Simulation summary

compound	case	functional	remark	result
Al2O3/Al0.25Ga0.75N(0001) interface with a nearby nitrogen vacancy	d = 1.5 Å into Al0.25Ga0.75N, interface 1: Ga-polar Al0.25Ga0.75N(0001)/Al2O3	HSE06 hybrid DFT	one site in one model; one charge is only metastable; this method missed its lab check	transition level above valence band of Al0.25Ga0.75N (-1/-2) 4.29 eV; transition level above valence band of Al0.25Ga0.75N (-2/-3) 4.29 eV
O interstitial at SiO2/polar Al0.25Ga0.75N interfaces	5.1 Å into the Al0.25Ga0.75N from interface 2, the N face, (000-1), of Al0.25Ga0.75N against SiO2, bonded to 2 Al + 2 Ga at charge +2, bonded to 3 Al at charge -2	r2SCAN meta-GGA	one site in one model; not converged with the cell's size; the same calculation in HSE06 missed its lab check	transition level above valence band of Al0.25Ga0.75N (0/-2) 2.08 eV
F-decorated N dangling bond with two Si neighbours near the interface of Si3N4 on the polar surfaces of Al0.25Ga0.75N	1.8 Å into amorphous Si3N4 from interface 2 (N face, (000-1), of Al0.25Ga0.75N)	HSE06 hybrid DFT	one site in one model; one charge is only metastable; the glass itself may hold the carrier; a lower structure may be missing; a nearby site is lower; a lower state of another sort isn't counted; this method missed its lab check	transition level above valence band of Al0.25Ga0.75N (0/-1) 3.99 eV